Computed values

When tetragonal Zr5NbPt2 [P-4m2] is calculated with GGA-PBEsol, the volume is 19.0 Å³ per atom.

When Ag incorporated on the Sn sublattice in chalcopyrite cadmium tin arsenide (substituted fraction x = 1/8) is calculated with r2SCAN+SOC (remark: doubtful: it includes the strain energy of another functional's geometry), the substitution energy is 2.23 eV.

Experimentally, bulk AgCl (rock salt, Fm-3m) has a band gap of 3.25 eV (indirect). We ran TPSS on the (001) facet of rock salt silver chloride [Fm-3m] (film 8.2 angstroms in thickness) and found that its computed band gap is 1.26 eV.

When the (010) facet of orthorhombic ordered MgS0.2Se0.8 [Immm] (film 5.4 angstroms in thickness) is calculated with HSE, the computed smallest direct gap is 3.348 eV.

We ran GGA-PBEsol on hexagonal bismuth [P6_3/mmc] and found that its density of states within about 0.4 eV of the Fermi level is 0.333 states/eV per atom.

When the (100) surface of InAl2P2As [I-4m2] (8.0 Å film) is calculated with r2SCAN+D4, the electron affinity is 4.08 eV.

When the (110) facet of tetragonal ordered MoGe0.5Si1.5 [P4mm] (film 6.8 angstroms in thickness) is calculated with r²SCAN, the work function is 4.26 eV.

When the (100) facet of tetragonal Sr2Cu2CoO2Se2 [I4/mmm] (film 5.8 angstroms in thickness) is calculated with PBEsol+DMFT, the largest lasting moment of a d shell in the paramagnet is 2.731 μB and the largest instantaneous moment of a d shell is 2.781 μB.

When MgCu3O4 [Pm-3m] is calculated with r²SCAN, the density is 6.291 g/cm³, the mean distance to the nearest neighbour is 2.096 Å, the lattice constant a is 4.191 Å, the mean distance from Mg to its 6 nearest neighbours is 2.096 Å and the mean distance from Cu to its 6 nearest neighbours is 2.096 Å.

When the (10-10) facet of hexagonal FeCo5 [P-62m] (film 3.7 angstroms in thickness) is calculated with r²SCAN (remark: doubtful), the spin polarisation near the Fermi level is -75.80 %.

When Sn incorporated on the Ga sublattice (site 2 of 8) in trigonal ordered GaSe0.625S0.375 [P3m1] (substituted fraction x = 1/24) is calculated with rVV10, the substitution energy is 1.34 eV.

When the (10-11) facet of rhombohedral Co2ZnSn4 [R-3m] (film 10.8 angstroms in thickness) is calculated with r²SCAN, the density of states within about 0.2 eV of the Fermi level is 0.653 states/eV per atom.

When the (10-10) facet of rhombohedral MgVN2 [R-3m] (film 6.7 angstroms in thickness) is calculated with GGA-PBEsol, the density of states within about 0.2 eV of the Fermi level is 0.376 states/eV per atom, the spin polarisation near the Fermi level is 13.31 % and the largest spin moment on one atom is 0.822 μB.

We ran MEAM (force field) on the (110) facet of tetragonal VPt4 [I4/m] (film 8.7 angstroms in thickness) and found that its surface energy is 2.79 J/m².

We ran r²SCAN on orthorhombic RuCo2Rh6 [Immm] and found that its density of states within about 0.4 eV of the Fermi level is 1.304 states/eV per atom, its spin polarisation near the Fermi level is 6.74 % and its largest spin moment on one atom is 1.870 μB.

When S incorporated on the Te sublattice (next to 2 Cd and 2 Hg) in monoclinic ordered Cd0.75Hg0.25Se0.5Te0.5 [Cm] (substituted fraction x = 1/8) is calculated with LDA (remark: doubtful: it includes the strain energy of another functional's geometry), the substitution energy is -0.39 eV.

We ran SevenNet-l3i5 (machine-learned potential) on a neutral vacancy on the Mo sublattice (site 3 of 3) in triclinic TaMo3Se6Te2 [P1] (24-atom supercell, referenced to the pure elements) (remark: doubtful: it includes the strain energy of another functional's geometry) and found that its formation energy is 3.06 eV.

When a neutral vacancy on the Sb sublattice (site 1 of 2) in triclinic ordered InP0.5Sb0.5 [P1] (36-atom supercell, referenced to the pure elements) is calculated with r2SCAN+SOC (remark: doubtful: it includes the strain energy of another functional's geometry), the formation energy is 2.64 eV.

When the (101) surface of V5Si3 [I4/mcm] (4.2 Å film) is calculated with GGA-PBEsol, the work function is 4.42 eV.

We ran GGA-PBEsol on the (100) facet of tetragonal HfAgGe2 [P4/nmm] (film 9.6 angstroms in thickness) and found that its surface energy is 1.69 J/m².

When the (110) facet of monoclinic Sr2In3Bi2 [C2/m] (film 4.7 angstroms in thickness) is calculated with optB88-vdW, the computed band gap is 0.00 eV.

We ran rev-vdW-DF2 on Pd substituting for Rh in TiRh3 [Pm-3m] (1 in 24) (remark: doubtful: it includes the strain energy of another functional's geometry) and found that its substitution energy is 0.02 eV.

When a neutral I self-interstitial in tetragonal LiAg3I4 [I-42m] (supercell size: 32 atoms) is calculated with HSE, the computed widest gap near the Fermi level is 2.033 eV and the computed gap between filled and empty levels is 0.000 eV.

When BaMn2C2 [I4/mmm] is calculated with GGA-PBEsol, the formation energy is -0.12 eV per atom.